DFT results

Calculations on a neutral Se vacancy ($\mathrm{V_{Se}}$) (site 4 of 7) in trigonal ordered HfS$_{0.25}$Se$_{1.75}$ (P3m1) (36-atom host supercell) with r2SCAN+D3(BJ) (remark: doubtful: the moment doesn't fit the electron count, so bands are partly filled on this k-mesh) yield a total spin magnetic moment of the cell of 1.554 μB and a largest atomic spin magnetic moment of 0.300 μB.
With PBEsol, we obtain for K at the Sr position ($\mathrm{K_{Sr}}$) (5-fold site) in orthorhombic Sr$_3$Sn$_2$O$_7$ (Cmcm) (1 out of 12) (remark: doubtful: the moment doesn't fit the electron count, so bands are partly filled on this k-mesh) a total spin magnetic moment of the cell of 0.552 μB and a largest atomic spin magnetic moment of 0.059 μB.
With BLYP, we obtain for vanadium replacing Cu in stannite copper zinc germanium sulfide (substitution level 1/10) (remark: doubtful: the moment doesn't fit the electron count, so bands are partly filled on this k-mesh) a total spin magnetic moment of the cell of 1.039 μB and a largest atomic spin magnetic moment of 1.114 μB.
Calculations on Sr at the Na position ($\mathrm{Sr_{Na}}$) in monoclinic ordered CsNa$_{0.5}$Li$_{1.5}$As (Pm) (1 out of 4) with r²SCAN (remark: doubtful: the moment doesn't fit the electron count, so bands are partly filled on this k-mesh) yield a total spin magnetic moment of the cell of 0.750 μB and a largest atomic spin magnetic moment of 0.061 μB.
With HSE06, we obtain for Br at the O position ($\mathrm{Br_{O}}$) (2-fold site) in trigonal Ba$_5$V$_5$O$_{14}$ (P-3m1) (1 out of 14) (remark: doubtful) a total spin magnetic moment of the cell of 4 μB and a largest atomic spin magnetic moment of 2.255 μB.
With TM, we obtain for Na at the Si position ($\mathrm{Na_{Si}}$) in low quartz (SiO$_2$) (doped with 11.1% sodium) (remark: doubtful: the cells may differ in a second way, such as a distortion that only some of them made, so their differences needn't come from the stated change) a total spin magnetic moment of the cell of 1 μB and a largest atomic spin magnetic moment of 0.383 μB.
Calculations on a neutral N vacancy ($\mathrm{Vac_{N}}$) in cubic RbVN$_2$ (Fd-3m) (32-atom host supercell) with r2SCAN+D3(BJ) (remark: doubtful: the moment doesn't fit the electron count, so bands are partly filled on this k-mesh) yield a total spin magnetic moment of the cell of 0.871 μB and a largest atomic spin magnetic moment of 0.127 μB.
With PBEsol, we obtain for Ge at the P position ($\mathrm{Ge_{P}}$) in trigonal ordered Cs$_{0.5}$Rb$_{0.5}$CdP (P-3m1) (1 out of 8) (remark: doubtful) a total spin magnetic moment of the cell of 0.457 μB and a largest atomic spin magnetic moment of 0.097 μB.